Ag3 Nb1 S2 Se2 (space group Cmm2) by r²SCAN+rVV10 and r²SCAN -> stiffness coefficient c$_{11}$ 38.7 GPa, stiffness coefficient c$_{12}$ 26.8 GPa, stiffness coefficient c$_{13}$ 10.3 GPa, stiffness coefficient c$_{22}$ 42.5 GPa, stiffness coefficient c$_{23}$ 11.4 GPa, stiffness coefficient c$_{33}$ 55.5 GPa
alpha-NbO(PO$_4$), negative charge carriers (e⁻) by r²SCAN+SOC -> thermopower at 300 K for a doping level of 1e+18 cm⁻³ -701 uV/K, thermopower at 300 K for a doping level of 1e+19 cm⁻³ -503 uV/K, thermopower at 300 K for a doping level of 1e+20 cm⁻³ -308 uV/K, thermopower at 300 K for a doping level of 1e+21 cm⁻³ -139 uV/K
EuCuO2 (space group R-3m) by r2SCAN -> percent expansion of the a axis for 1% volume expansion 0.42, percent c-axis strain at 1% volumetric strain 0.16
Hf1 Se6 Zr2 (space group P-3m1), temp. 300 K by r²SCAN+rVV10 -> intragrain lattice thermal conductivity along a for a grain size of 100 nm 6.3 W m-1 K-1, single-grain lattice thermal conductivity κ$_l$ (b axis, 100 nm grain) 6.3 W m-1 K-1, c-axis lattice thermal conductivity of a single 100 nm grain 0.58 W m-1 K-1
Ca2FeGaO5 (space group Pnma), at 300 K by r²SCAN+U -> κ$_{lat}$ 3.4 W m-1 K-1, κ$_{lat}$ without phonon-isotope scattering 3.4 W m-1 K-1, polycrystalline lattice thermal conductivity (100 nm grain size) 2.7 W m-1 K-1, phonon thermal diffusivity 1.3 mm²/s, C$_V$ per unit volume 2.67 MJ/(m³ K), heat-capacity-weighted anharmonic linewidth (% of frequency) 3.5
LiBa2GaS4 (space group P21/m) by r²SCAN+rVV10 -> cell volume per atom 25 Å3/atom
Ag4 Bi2 O5 (space group Pnna), temp. 300 K by r2SCAN -> intragrain lattice thermal conductivity along a for a grain size of 100 nm 1.1 W m-1 K-1, single-grain lattice thermal conductivity κ$_l$ (b axis, 100 nm grain) 0.70 W m-1 K-1, c-axis lattice thermal conductivity of a single 100 nm grain 0.71 W m-1 K-1
In2 O5 Ti1 (space group Pnma), holes by HSE06+SOC (remark: The holes are so heavy that they may hop rather than move in bands, which the calculation assumes) -> thermopower at 300 K for a doping level of 1e+18 cm⁻³ 782 uV/K, thermopower at 300 K for a doping level of 1e+19 cm⁻³ 583 uV/K, thermopower at 300 K for a doping level of 1e+20 cm⁻³ 385 uV/K, thermopower at 300 K for a doping level of 1e+21 cm⁻³ 189 uV/K
monoclinic GaAlO$_3$ (space group C2/m) by r2SCAN -> optical dielectric constant 3.34, vibrational part of the static dielectric constant 6.22, refr. index 1.83, optical anisotropy Δn 0.046, reflectance R (hν < E$_g$) 0.086, α$_e$ 5.14 Å³ per formula unit
Ge5 Ru3 Y2 (space group Ibam), negative charge carriers (e⁻) by HSE06+SOC -> thermopower at 600 K for a doping level of 1e+18 cm⁻³ 8 uV/K, thermopower at 600 K for a doping level of 1e+19 cm⁻³ 7 uV/K, thermopower at 600 K for a doping level of 1e+20 cm⁻³ -1 uV/K, thermopower at 600 K for a doping level of 1e+21 cm⁻³ -19 uV/K
zircon ScVO$_4$, temp. 300 K by r2SCAN -> cubic anharmonicity of the forces at classical thermal amplitudes as a percentage of the harmonic term 14, Γ$_{4ph}$ as a percentage of Γ$_{total}$ for heat-carrying phonons 14, percentage of lattice thermal conductivity from wave-like tunnelling 19
CsCa(N$_3$)$_3$·H$_2$O (space group P-1) by r2SCAN -> specific isochoric heat capacity c$_v$ at T = 298 K 0.711 kJ/(kg K)
Ge2 Sb1 Se3 (space group P2$_1$/m) by r²SCAN+rVV10 -> Se a-axis RMS displacement at 298 K 0.146 Å, √⟨u_b²⟩ of Se at 298 K 0.107 Å, √⟨u_c²⟩ of Se at 298 K 0.159 Å
Ag2HgSiSeS3 (space group Cm) by r2SCAN -> ΔH$_f$ -0.4 eV atom⁻¹
Cu1 La1 Se2 (space group P2$_1$/c), temp. 300 K by r²SCAN+rVV10 -> phonon frequency at 50% of cumulative κ$_{lat}$ (grain size 100 nm) 45 1/cm, phonon frequency at 90% of cumulative κ$_{lat}$ (grain size 100 nm) 130 1/cm
Ba3 S5 Si1 (space group I4/mcm), holes by r²SCAN+SOC -> thermopower at 900 K for a doping level of 1e+18 cm⁻³ 714 uV/K, thermopower at 900 K for a doping level of 1e+19 cm⁻³ 516 uV/K, thermopower at 900 K for a doping level of 1e+20 cm⁻³ 322 uV/K, thermopower at 900 K for a doping level of 1e+21 cm⁻³ 148 uV/K
wolframite-type MgWO4 (space group P2/c) by r2SCAN -> O a-axis RMS displacement at 298 K 0.075 Å, √⟨u_b²⟩ of O at 298 K 0.078 Å, √⟨u_c²⟩ of O at 298 K 0.077 Å
D019 Mn$_3$Ga (space group P6$_3$/mmc), temp. 300 K by r2SCAN -> frequency ω at which the normalized cumulative κ$_L$ reaches 50% 132 1/cm, frequency ω at which the normalized cumulative κ$_L$ reaches 90% 190 1/cm
Cl1 Pr1 Te1 (space group P4/nmm) by r²SCAN+rVV10 -> ΔH$_f$ -2.2 eV atom⁻¹
Nb3Si (space group I-4), at 300 K by r2SCAN -> frequency ω at which the normalized cumulative κ$_L$ reaches 50% 58 1/cm, frequency ω at which the normalized cumulative κ$_L$ reaches 90% 132 1/cm
F6 Sr1 Ti1 (space group Fm-3m) by HSE06 -> optical dielectric constant 1.91, refr. index 1.38, optical anisotropy Δn 0.000, reflectance R (hν < E$_g$) 0.026, α$_e$ 8.72 Å³ per formula unit
Ag3SF (space group R3) by HSE06+SOC -> a-axis electrical conductivity per relaxation time σ/τ of the undoped material at 900 K 0.0013 ×10¹⁸ per Ω m s, intrinsic c-axis conductivity per unit relaxation time (σ$_c$/τ) at T = 900 K 0.0014 ×10¹⁸ per Ω m s
kesterite-type Cu$_2$ZnGeSe$_4$, negative charge carriers (e⁻) by r²SCAN+SOC (remark: The undoped crystal's own electrons and holes change the coefficient by 10 μV/K or more up to 10¹⁸ per cm³ at 600 K and up to 10¹⁹ at 900 K, and the second set's often at heavier doping and lower temperature too. Those values hang on the gap, and on giving electrons and holes the same relaxation time. r2SCAN usually makes a gap too narrow. HSE06 gives these bands a gap of 0.99 eV) -> maximum PF/τ at 300 K 4.2 ×10¹⁰ W/(m K² s), maximum PF/τ at 600 K 13 ×10¹⁰ W/(m K² s), maximum PF/τ at 900 K 24 ×10¹⁰ W/(m K² s)
N4 Sc4 Zr1 (space group I4/m) by r2SCAN -> cell volume per atom 13 Å3/atom